compound	case	functional	remark	charge state with minimum formation energy at the Si<sub>0.25</sub>Ge<sub>0.75</sub> VBM [e]	most stable defect charge when the Fermi energy is at the bottom of the Si<sub>0.25</sub>Ge<sub>0.75</sub> conduction band [e]
interstitial H near the interface of SiO2 on relaxed Si0.25Ge0.75(001)	0.6-Å depth in Si<sub>0.25</sub>Ge<sub>0.75</sub> relative to interface 2, 2 Si first neighbours at q = +1 versus 1 at q = -1	HISS	one site in one model; shallow levels aren't counted; its rebonding leaves an atom further out short of a bond	1	-1